DFT-r2SCAN run on In-Ga-O in the amorphous phase (In:Ga at. ratio 1:2), Ga atom (bonded to 4 O; to 5 O without the defect; 2.30 Å from the defect) at an O vacancy with one H 2.3 Å away (charge -1; as H on metal; the missing O was bonded to 1 In and 3 Ga; the metals nearest to the vacant site are Ga at 1.6 Å, Ga at 1.7 Å, Ga at 2.3 Å, In at 2.7 Å and Ga at 3.3 Å) (remark: not checked against measurements; a learned potential made the glass; metals trap two of the electrons, and in HSE06 such forms are almost never as stable as charge +1; without the cell's charged background, about 0.2 eV higher per unit of positive charge; with the core hole its sign may differ) finished: Ga 1s BE shift (initial state only) vs. mean Ga BE of the defect-free film = 0.41 eV, defect-induced initial-state shift in the Ga 1s binding energy of the same atom = 0.29 eV
r²SCAN on HSE06 geometries run on wurtzite ZnO in P63mc, Ag on Zn's site next to Sn on Zn's site, charge +2, spin 1/2, about C1 symmetry, nucleus: Zn with 4 O at 1.96 to 1.98 Å, 3.44 Å from the atom with the most spin finished: quadrupole coupling constant of ⁶⁷Zn = 2.53 MHz, spin density integrated over the atom's Voronoi cell = 0.007 electrons
LAK ΔSCF on r²SCAN geometries run on In-Ga-O in the amorphous phase (In:Ga at. ratio 2:1), nearest metal to an H on metal at interstitial H (charge -1) (remark: not checked against measurements; a learned potential made the glass; some sites include a lasting rearrangement of the glass; most sites probably have a lower form) finished: dispersion (1 s.d.) of indium 3d core-level shifts among the 21 such sites occupied by indium = 0.28 eV
HISS run on V_S + H near the interface of amorphous Al2O3 on single-layer MoS2, interface 1, 1.5 Å deep in the monolayer MoS2 (remark: one site in one model; a broken-symmetry spin state; not checked against measurements) finished: binding energy with respect to atomic H (positive = exothermic binding), q = -1 → -1 = 2.79 eV